We ran r2SCAN+U on the barium lanthanum molybdenum oxide Ba<sub>2</sub>LaMoO<sub>6</sub> (space group P2<sub>1</sub>/c) and found that its VB effective density of states at 300 K is 5.7e+20 cm^-3, its splitting between the top valence band and the next same-spin band is 0.00 eV and its absolute energy difference between the majority- and minority-spin VBMs is 1.69 eV.